{"compound": "Σ7(123) grain boundary in Mo, second form, with its roomy atom taken out and S for its tight atom", "method": "PET-MAD (a learned potential)", "energy of segregation per defect [eV]": -1.12, "grain boundary excess volume [Å]": 0.794}